Crystal	Case	Functional	Remark	Result
glassy Ga₂O₃	Ga atom (bonded to 4 O at 1.79 to 1.89 Å) (the higher in coupling of 2 such), undefected host, quenched structure no. 6	DFT (r2SCAN)	such values missed their lab check; a learned potential made the glass	quadrupole interaction constant C_Q of the ⁷¹Ga nucleus 11.8 MHz; quadrupolar asymmetry parameter ηQ 0.60
amorphous gallium zinc oxide with an atomic Ga:Zn ratio of 1:1	Ga atom (bonded to 4 O at 1.84 to 1.89 Å) (the higher in coupling of 2 such), undefected host, quenched structure no. 4	DFT (r2SCAN)	such values missed their lab check; a learned potential made the glass; the sign means little, as η is near 1	quadrupole interaction constant C_Q of the ⁷¹Ga nucleus 16.4 MHz; quadrupolar asymmetry parameter ηQ 0.97
amorphous gallium zinc oxide with an atomic Ga:Zn ratio of 2:1	Ga atom (bonded to 4 O; 3.51 Å from the defect) at an O vacancy (charge 0; the missing O was bonded to 2 Ga and 1 Zn; nearest metals Ga at 1.5 Å, Ga at 1.6 Å, Zn at 3.3 Å, Ga at 3.3 Å and Ga at 3.5 Å)	DFT (r2SCAN)	such values missed their lab check; a learned potential made the glass	quadrupole interaction constant C_Q of the ⁷¹Ga nucleus 22.9 MHz; quadrupolar asymmetry parameter ηQ 0.71
In-Ga-Zn oxide (amorphous, 1:2:1 metal atomic ratio)	Ga atom (bonded to 4 O; 3.09 Å from the defect) at an O vacancy holding one H (charge +1; as H on metal; the missing O was bonded to 1 In, 1 Ga and 1 Zn; nearest metals Zn at 2.0 Å, Ga at 2.0 Å, In at 2.9 Å, Ga at 3.1 Å and Ga at 3.2 Å)	HSE06 on r2SCAN geometries	such values missed their lab check; a learned potential made the glass	quadrupole interaction constant C_Q of the ⁷¹Ga nucleus 20.3 MHz
In-Ga-Zn oxide (amorphous, 1:3:6 metal atomic ratio)	Ga atom (bonded to 4 O at 1.85 to 1.91 Å), undefected host, quenched structure no. 5	DFT (r2SCAN)	such values missed their lab check; a learned potential made the glass	quadrupole interaction constant C_Q of the ⁷¹Ga nucleus 14.4 MHz; quadrupolar asymmetry parameter ηQ 0.81
amorphous indium gallium oxide with an atomic In:Ga ratio of 1:2	Ga atom (bonded to 4 O; 3.74 Å from the defect) at interstitial H (charge +1; as a hydroxyl; nearest metals Ga at 2.5 Å, In at 2.9 Å, In at 2.9 Å, Ga at 3.0 Å and Ga at 3.2 Å)	HSE06 on r2SCAN geometries	such values missed their lab check; a learned potential made the glass; the structure isn't a minimum in HSE06	quadrupole interaction constant C_Q of the ⁷¹Ga nucleus -13.0 MHz
In-Ga-Zn oxide (amorphous, 2:3:1 metal atomic ratio)	Ga atom (bonded to 5 O; 3.83 Å from the defect) at an O vacancy holding one H (charge +1; as H on metal; the missing O was bonded to 2 In and 2 Ga; nearest metals In at 2.1 Å, Ga at 2.2 Å, Ga at 2.4 Å, In at 2.5 Å and Zn at 2.9 Å)	DFT (r2SCAN)	such values missed their lab check; a learned potential made the glass	quadrupole interaction constant C_Q of the ⁷¹Ga nucleus 20.0 MHz; quadrupolar asymmetry parameter ηQ 0.41
amorphous indium gallium oxide with an atomic In:Ga ratio of 1:1	Ga atom (bonded to 5 O at 1.84 to 2.24 Å), undefected host, quenched structure no. 5	DFT (r2SCAN)	such values missed their lab check; a learned potential made the glass	quadrupole interaction constant C_Q of the ⁷¹Ga nucleus -16.8 MHz; quadrupolar asymmetry parameter ηQ 0.47
amorphous In-Ga oxide (In:Ga = 1:5)	Ga atom (bonded to 4 O; 2.90 Å from the defect) at an O vacancy holding two H (charge 0; as two H on metals; the missing O was bonded to 1 In and 2 Ga; nearest metals Ga at 1.6 Å, Ga at 2.1 Å, In at 2.4 Å, Ga at 3.2 Å and Ga at 3.6 Å)	HSE06 on r2SCAN geometries	such values missed their lab check; a learned potential made the glass	quadrupole interaction constant C_Q of the ⁷¹Ga nucleus 23.4 MHz
In-Ga-Zn oxide (amorphous, 1:4:1 metal atomic ratio)	Ga atom (bonded to 4 O; 3.45 Å from the defect) at an O vacancy holding one H (charge -1; as H on metal; the missing O was bonded to 3 Ga; nearest metals Ga at 1.6 Å, Ga at 1.7 Å, Ga at 2.1 Å, Ga at 3.4 Å and Ga at 3.5 Å)	HSE06 on r2SCAN geometries	such values missed their lab check; a learned potential made the glass; metals trap two of the electrons, and in HSE06 such forms are almost never as stable as charge +1; the sign means little, as η is near 1	quadrupole interaction constant C_Q of the ⁷¹Ga nucleus 9.7 MHz
In-Ga-Zn oxide (amorphous, 3:2:1 metal atomic ratio)	Ga atom (bonded to 4 O; 3.49 Å from the defect) at an O vacancy (charge 0; the missing O was bonded to 1 In, 2 Ga and 1 Zn; nearest metals Ga at 1.8 Å, In at 1.8 Å, Zn at 2.5 Å, Ga at 2.5 Å and Ga at 3.5 Å)	HSE06 on r2SCAN geometries	such values missed their lab check; a learned potential made the glass	quadrupole interaction constant C_Q of the ⁷¹Ga nucleus 2.4 MHz
In-Ga-Zn oxide (amorphous, 2:1:1 metal atomic ratio)	Ga atom (bonded to 4 O at 1.81 to 1.91 Å), undefected host, quenched structure no. 8	HSE06 on r2SCAN geometries	such values missed their lab check; a learned potential made the glass	quadrupole interaction constant C_Q of the ⁷¹Ga nucleus -18.4 MHz